Calculated properties

formula & symmetry & method & result \\
\hline
trigonal Cd$_2$Ti$_2$B$_3$ & P$\bar{3}$m1, no. 164 & r2SCAN+rVV10, quasi-harmonic to first order & mean Grüneisen parameter at 300 K by r2SCAN 1.89; thermal pressure coefficient at 300 K by r2SCAN 4.56 MPa/K \\
triclinic Sn$_4$In$_7$Zn$_4$MoP$_{15}$Cl & P1, no. 1 & r2SCANh & magnetic moment 0.00 μB per atom \\
cubic AlMoCo$_2$ & Fm$\bar{3}$m, no. 225 & DFT (r2SCAN) & magnetic moment 0.74 μB per atom \\
tetragonal Ga$_2$Fe$_4$Ca & P4$_2$/mnm, no. 136 & a learned potential, on slabs that it relaxed and DFT didn't & mean surface energy of the equilibrium shape, from slabs that a learned potential relaxed and DFT didn't 1.51 J/m²; share of the equilibrium shape on its main form of face, from slabs that a learned potential relaxed and DFT didn't 43 %; flatness of the equilibrium shape, from slabs that a learned potential relaxed and DFT didn't 1; elongation of the equilibrium shape, from slabs that a learned potential relaxed and DFT didn't 1.16; sphericity of the equilibrium shape, from slabs that a learned potential relaxed and DFT didn't 0.96 \\